First-principles data

When Co(0001) on CaSnO3(001) (orthorhombic perovskite structure) is calculated with r2SCAN+rVV10, the equilibrium interfacial distance d0 is 1.24 Å. We ran r2SCAN+rVV10 with HSE06 band edges on a film of Mg2SiO4(100) on TbPO4(110) (remark: 4f levels left out) and found that its valence band offset Ev(Mg2SiO4) − Ev(TbPO4) is 0.468 eV and its conduction band offset Ec(Mg2SiO4) − Ec(TbPO4) is -0.660 eV.